Calculated properties

DFT-HSE06 run on BaSrGeSe₄ [No. 11], Pb on the Ge site (Pb_Ge), 1 out of 4 finished: theoretical largest Eg near the Fermi energy = 1.800 eV, theoretical E_LUMO − E_HOMO = 1.800 eV
DFT (LDA) run on Pb5Sn2Se2Te5 [Cm], Na substituting for Pb (site 5 of 5), 1 in 15 (remark: doubtful: it includes the strain energy of another functional's geometry) finished: energy of substitution = -0.74 eV
SCAN+rVV10 run on CoPS [No. 29] finished: theoretical largest Eg near the Fermi energy = 1.455 eV, theoretical E_LUMO − E_HOMO = 1.455 eV [observed: CoPS (pyrite-type derivative, tetragonal): band gap 0.4 eV (298 K)]
DFT-r2SCAN run on Zr₅S₂ [No. 15], (001) surface plane, t_film = 12.7 Å finished: surface energy σ = 1.68 J/m^2
DFT-HSE06 run on Ca3LaPt8 [P1], neutral Ca vacancy (next to 3 Ca, 1 La and 12 Pt), 36-atom cell finished: D(E) averaged from about 0.4 eV below to about 0.4 eV above EF = 0.480 states/eV per atom
HISS run on Ga₂Al₂NP₃ [No. 160], (112̄0) surface plane, t_film = 5.5 Å finished: ionization potential (IP) = 6.14 eV
MACE-MPA-0 (machine-learned potential) run on Nb5Mo [Cmmm], (010) surface, 6.8 Å film finished: surface energy σ = 2.15 J/m^2
DFT-r2SCAN run on Sr₂Ag₂NiO₂Se₂ [No. 139], (100) surface plane, t_film = 7.9 Å finished: D(E) averaged from about 0.2 eV below to about 0.2 eV above EF = 0.171 states/eV per atom, spin polarization ratio near the Fermi energy = 8.42 %, maximum site-projected spin moment = 1.571 μB
DFT-r2SCAN run on Co₄Pd₈Ni₃Pt [No. 160] finished: magnetization M = 0.82 Bohr magnetons per atom
r2SCAN+D3(BJ) run on NbOBr₃ [No. 113], neutral Nb monovacancy (V_Nb), calculated in a cell of 40 atoms finished: maximum displacement of a host atom from its unrelaxed position = 2.512 angstrom
DFT-HSE06 run on Pd₄AuSn [No. 12], (110) surface plane, t_film = 14.2 Å finished: D(E) averaged from about 0.2 eV below to about 0.2 eV above EF = 0.316 states/eV per atom
DFT-r2SCAN run on NbRh [No. 51], In on the Rh site (In_Rh) (site 1 of 2), 1 out of 12 finished: D(E) averaged from about 0.4 eV below to about 0.4 eV above EF = 0.810 states/eV per atom
BEEF-vdW run on U₂Rh₂In [No. 127], (100) surface plane, t_film = 3.8 Å finished: magnetization M = 0.92 Bohr magnetons per atom
DFT-r2SCAN run on PtPd₅GeSi₂ [No. 38], Cd on the Pd site (Cd_Pd) (site 3 of 3), 1 out of 20 finished: energy of substitution = 1.10 eV
DFT-r2SCAN run on ordered Ga₀.₅Al₀.₅N [No. 29] finished: cell volume per atom = 10.9 Å^3/atom
DFT-HSE06 run on Ti₃Ni [No. 223], Zn on the Ni site (Zn_Ni), 1 out of 8 finished: D(E) averaged from about 0.4 eV below to about 0.4 eV above EF = 0.760 states/eV per atom